{"compound": "orthorhombic (Pca2_1) Hf0.5Zr0.5O2(001) ferroelectric capacitor with Hf-terminated HfN(111) electrodes at zero bias", "system": "8 cation planes thick, ordered alloy, rock-salt HfN strained to fit the film, abrupt single-domain model, polarization counted from cubic fluorite, polarized from bottom to top, with one O moved from the film's outermost layer into the electrode at the bottom interface, one per 79 Å², neutral cell", "method": "spin-polarized r²SCAN+rVV10 on geometries relaxed without spin", "remark": "the same calculation in r2SCAN+rVV10 missed its lab check; the electrode is strained by up to 5.3%; the film became distorted at an interface", "net energy of relocating that O atom into the electrode [eV]": 6.74}
{"compound": "Pca2_1 HfO2(001) ferroelectric capacitor with NiSi2(110) top and bottom electrodes in short circuit", "system": "8 cation planes thick, fluorite-type NiSi2 strained to fit the film, abrupt single-domain model, polarization counted from cubic fluorite, polarized from bottom to top, with one O moved from the film's outermost layer into the electrode at the top interface, one per 79 Å², neutral cell", "method": "PBEsol on r²SCAN+rVV10 geometries", "remark": "the same calculation in r2SCAN+rVV10 missed its lab check; includes a change in the film far from the defect", "net energy of relocating that O atom into the electrode [eV]": 3.03}